r²SCAN+rVV10 gives monoclinic RuSF₂ (P2₁/c) a ΔH_f of -1.44 eV/atom.
r²SCAN+U predicts that monoclinic La₄Cr₄O₁₁ (Pm) has a net spin moment of 0.00 μB per atom.
PBEsol predicts that Sr3Ti2VN6 (Pmmn) has a volume per atom of 13.9 Å³ per atom.
r2SCAN gives the (10-12) surface of Ni4SeS3 (P-6m2) (remark: may be polar) a γ_surf of 0.82 J m⁻².
a learned potential, harmonic, on a structure that the potential relaxed and DFT didn't predicts that orthorhombic SmCoSi₂ (Cmcm) has a lowest zone-center optical phonon frequency (MLIP, imaginary shown as negative) of 61 cm-1, a ML-potential frequency of the top Gamma-point phonon excluding the LO shift of 419 cm-1, a lowest cell-doubling zone-boundary phonon frequency (MLIP, imaginary modes shown as negative) of 60 cm-1, a largest imaginary phonon frequency from a machine-learning potential (given as negative, 0 if none) of 0 cm-1, a MLIP maximum phonon frequency of 419 cm-1 and a mean phonon frequency ⟨ω⟩ (MLIP) of 218 cm-1.
r2SCAN predicts that orthorhombic Al₂ZrO₅ (Pbam) has a volume per atom of 12.7 Å³ per atom.
r2SCAN gives the (11-20) face of hexagonal YMn₃B₂ (P6/mmm) a γ_surf of 2.14 J m⁻².
Experiment gives InN (wurtzite, P63mc) a formation enthalpy of -0.109 eV/atom (298 K). r2SCAN predicts that rock-salt InN (Fm-3m) has a ΔH_f of 0.07 eV/atom.
r²SCAN+rVV10 predicts that tetragonal W₂Te₃ (P4/nmm) has a net spin moment of 0.00 μB per atom.
the Wannier-Mott model (on r²SCAN's masses and permittivity) predicts that InGaS3 (Pnnm) (remark: by the Wannier-Mott model) has a calculated binding energy of the exciton associated with the optical gap of 0.08 eV.
HSE06 gives trigonal La₂Re₃O₉ (P-3c1) a volume per atom of 13.0 Å³ per atom.
r2SCAN predicts that GdInO2 (C2/m) has a volume per atom of 16.3 Å³ per atom.
HSE06 predicts that tetragonal AlTaO₄ (I4₁/a) has a calculated bandgap of 5.29 eV.
r²SCAN+rVV10 predicts that orthorhombic LaNdMn₂As₂Te₂ (Pmm2) (remark: 4f moments left out) has a maximum on-site magnetic moment of 4.02 μB, a μ_0M of 0.00 T and an E(lowest non-FM order) − E(FM) of -367 meV per magnetic atom.
r²SCAN+U predicts that hexagonal Cu₃MnRh₄O₉ (P-6m2) has a ΔH_f of -1.04 eV/atom.
r2SCAN gives tetragonal Ni₂Pd₁₁Sn₃ (P4/mmm) a volume per atom of 15.3 Å³ per atom.
r²SCAN+rVV10 gives triclinic LiAl(CO₃)₂·10H₂O (P-1) a mass per unit volume of 1.81 g/cm3 and an atomisation energy per atom of 4.14 eV/atom.
r2SCAN predicts that orthorhombic La₂Co₄Cu₅Ag (Cmmm) has a ΔH_f of -0.04 eV/atom.
r2SCAN predicts that MnAuSn (F-43m) has a mass per unit volume of 9.64 g/cm3, a decomposition energy (negative if stable) of -28 meV per atom, an atomisation energy per atom of 3.56 eV/atom and a total density of states (TDOS) at E_F of 0.28 per eV per atom.
r²SCAN+U gives orthorhombic AlV₂O₄ (P2₁2₁2₁) a maximum altermagnetic splitting ΔE_max of 0.04 eV, an average AM spin splitting of 0.006 eV and a stabilization energy of the best altermagnetic state over the best non-altermagnetic state of 1.7 meV per magnetic atom.
r2SCAN predicts that BaMgSbF (P4/nmm) has a ΔH_f of -2.21 eV/atom.
HSE06 gives PtTi3O8 (Pmmm) a calculated bandgap of 1.66 eV.
the learned potential PET-MAD, at its own relaxed structure and not DFT's gives BaCu3 (R-3m) a MLIP-relaxed volume of 21.23 Å³ per atom, a MLIP formation energy (MLIP-relaxed structures) of -0.039 eV/atom and a MLIP energy above competing phases (MLIP-relaxed structures) of -3 meV per atom.
r2SCAN predicts that monoclinic Ti₂Nb₃Te₄ (C2/m) has a shear elastic modulus of 47 GPa and an E-modulus of 117 GPa.